Formula  Space group  System  Theory  Quadrupole coupling eQVzz/h of ⁷³Ge [MHz]  Net spin on the atom (in its Voronoi cell) [electrons]
rutile GeO2  P42/mnm  F on O's site next to a vacancy of Ge, charge -2, spin 1/2, about Cs symmetry, nucleus: Ge with 6 O at 1.75 to 1.98 Å, 4.32 Å from the atom with the most spin  r2SCAN on HSE06 geometries  24.3  -0.001